Crystal; Symmetry; System; Theory; Remark; Energy change ΔE on forming the pair from isolated defects [eV]
rhombohedral Zn8BS9; R3m; long dopant–dopant distance; LDA; doubtful: it includes the strain energy of another functional's geometry; -0.254